First-principles data

[HSE06] InP (100) (F-43m)/CuBr (100) (F-43m), lattice match 2 (remark: not checked against measurements): valence band offset (InP relative to CuBr) = -0.58 eV, conduction band offset (InP relative to CuBr) = -1.37 eV
[r2SCAN with HSE06 band edges] Au2Pb on β-Ga2O3 (100) (remark: this method failed its lab check): n-type SBH = 0.70 eV, p-type SBH = 3.48 eV
[r2SCAN+rVV10 with HSE06 band edges] Rh (110)/single-layer WS2 (remark: this method failed a lab check: a barrier's change between two contacts, against spectra): n-type SBH = 0.925 eV, p-type SBH = 1.141 eV
[r2SCAN+rVV10] WO3 (001)–Cu (001) interface (remark: this method failed a lab check: a work of adhesion's change between two substrates): interfacial work of separation = 0.90 J m-2, interfacial work of adhesion (bounded above by 2γ of the metal) = 0.90 J m-2, contact angle = 124 deg